Within SevenNet-l3i5 (machine-learned potential), TaLi2NaO4 (space group No. 12) is found to have an elastic-constant Debye temperature TD of 392.9 K.
Within GGA-PBEsol, TiCs2I2Br4 (space group No. 139) is found to have an elastic-constant Debye temperature TD of 115.4 K.
YCaS2 (space group No. 123) was studied in GGA-PBEsol, where its elastic-constant Debye temperature TD equals 446.5 K.
Within GGA-PBEsol, BaMg2Sb2O8 (space group R-3) is found to have an elastic-constant Debye temperature TD of 343.7 K.
Li2CsSb (space group No. 166) was studied in GGA-PBEsol, where its elastic-constant Debye temperature TD equals 193.8 K.
Within r²SCAN, In2SSe2 (space group Imm2) is found to have an elastic-constant Debye temperature TD of 178.6 K.
ZnCd2MgTe4 (space group No. 111) was studied in GGA-PBEsol, where its elastic-constant Debye temperature TD equals 177.3 K.
Sc4Sb2AsTe (space group No. 65) was studied in GGA-PBEsol, where its elastic-constant Debye temperature TD equals 327.4 K.
Within GGA-PBEsol, PbBa2GeO6 (space group No. 4) is found to have an elastic-constant Debye temperature TD of 260.4 K.
MoGe (space group No. 129) was studied in GGA-PBEsol, where its elastic-constant Debye temperature TD equals 499.0 K.
Ba2CaAu (space group P4/mmm) was studied in HSE06, where its elastic-constant Debye temperature TD equals 135.9 K.
Within HISS, Cu2Sc2Ba3O5Te2 (space group No. 139) is found to have an elastic-constant Debye temperature TD of 324.8 K.